Mg2Pd3Sn (P-3m1) / PET-OMat-S (machine-learned potential) / heat of formation: -0.69 eV/atom
Ca6SeTe5 (C2/m) / HSE06 hybrid DFT / average volume per atom: 31.5 Å³ per atom
AlZn2SrSi (I4mm), neutral Sr monovacancy (VSr), relative to the pure elements, supercell of 25 atoms / r²SCAN+SOC (remark: doubtful) / defect formation energy: 3.30 eV
Zr8CN7 (P4/mmm), neutral N monovacancy (VN) (site 1 of 4), relative to the pure elements, supercell of 32 atoms / SevenNet-0 (machine-learned potential) / defect formation energy: 3.22 eV
ordered AlP0.8Sb0.2 (I-4) / SevenNet-0 (machine-learned potential) / lowest zone-center optical phonon frequency (negative if imaginary): 113.8 cm^-1
alpha-ruthenium(III) iodide (R-3), 2D slab, 3 layers thick / r²SCAN+rVV10 / energy of cleavage: 0.28 J m⁻²
AlCu6Mg (P-6m2), Al-site Hg (HgAl), 1 out of 6 / r2SCAN meta-GGA / mean density of states in a window of roughly ±0.4 eV centred on EF: 0.286 states/eV per atom
AlGa2ZnBa (I-4m2) / DFT (PBEsol) / mean density of states in a window of roughly ±0.4 eV centred on EF: 0.337 states/eV per atom